Simulation summary

strained cells' stresses (r2SCAN+rVV10) predicts that GeSnTe2 [R3m] (temperature: 900, bands: hse06, carriers: electrons, doping: 19) has a longitudinal elastic stiffness given to AMSET of 68 GPa.

strained cells' stresses (r2SCAN+rVV10) predicts that GaTe [P-3m1] (temperature: 600, bands: hse06, carriers: holes, doping: 19) has a longitudinal elastic stiffness given to AMSET of 47 GPa.

strained cells' stresses (r2SCAN) gives As2Se6Zn3 [I-43m] (temperature: 900, bands: hse06, carriers: electrons, doping: 19) a longitudinal elastic stiffness given to AMSET of 50 GPa.

strained cells' stresses (r2SCAN+rVV10) predicts that CsIn2KSb8 [P2] (temperature: 600, bands: hse06, carriers: electrons, doping: 19) has a longitudinal elastic stiffness given to AMSET of 30 GPa.

strained cells' stresses (r2SCAN) gives CdZnSeS [R3m] a longitudinal elastic stiffness given to AMSET of 89 GPa.

strained cells' stresses (r2SCAN) gives Bi8Co9CuSn2Zr10 [P-4] (temperature: 900, bands: hse06, carriers: electrons, doping: 19) a longitudinal elastic stiffness given to AMSET of 221 GPa.

strained cells' stresses (r2SCAN+rVV10) predicts that PbSe4Sn3 [P2_1/m] (temperature: 900, bands: hse06, carriers: electrons, doping: 19) has a longitudinal elastic stiffness given to AMSET of 55 GPa.

strained cells' stresses (r2SCAN+rVV10) predicts that CdZnAs4 [F222] (temperature: 600, bands: hse06, carriers: electrons, doping: 19) has a longitudinal elastic stiffness given to AMSET of 88 GPa.